Q: What does DFT (PBEsol) give for TiO2 in the rutile structure with Sc on 2 of the Ti sites and 1 O site left vacant in 8 formula units ((110) film, biaxial strain ε = +2%, minimum-energy configuration among those sampled, Cm space group, ideal rutile coordinates with a ≤ b) (remark: not checked against measurements; functionals disagree on whether it's polar; for one orientation of the dopants; undoped rutile TiO2 comes out much too soft; includes local shifts around the defects)?
A: The site-averaged Ti polar displacement δa is 0.041 angstrom, the mean polar off-centring of titanium along the b axis is 0.044 angstrom and the mean polar displacement Δ_Ti along c is 0.000 angstrom.